low-density a-InGaZnO4 (ρ = 5.53 g/cm³), Ga atom (bonded to 5 O at 1.83 to 1.98 Å), defect-free, quenched sample 5 | r2SCAN (remark: such values missed their lab check; a learned potential made the glass) | C_Q(⁷¹Ga): -7.0 MHz | EFG tensor asymmetry: 0.44
low-cristobalite SiO2(101) (single-silanol coverage: 4.9 nm⁻²), band of the torsion of OH bonded to Si (2 modes per cell) at the reacting site after the step O-SiH2I* + H2O → O-SiH2(OH)* + HI (earlier: SiH2I2 binds at O-H and loses I as HI), 1.6 nm² cell | rev-vdW-DF2 (remark: not checked against measurements; the product may have lower forms; less sure, as it couples to atoms that were held) | absolute IR intensity A per cell (E-field perpendicular to the surface): 44 km/mol
Ru (0001), bare, reaction HfCpCl3 → C5H4Cl3Hf* + H* (by C-H scission; HfCpCl3 = trichloro(cyclopentadienyl)hafnium) at a full inhibitor layer of butanethiol (bound by BuSH → C4H9S* + ½ H2; 5.7 per nm²), less one molecule per cell,, 1.57 nm² cell | optB88-vdW//r²SCAN+rVV10 (remark: not checked against measurements; an unconfirmed saddle) | transition-state energy relative to the separated reactants: 0.68 eV | reaction barrier from the adsorbed state: 1.40 eV | change in transition-state energy on inhibition, inhibited minus uninhibited, most favourable site on each surface: 2.40 eV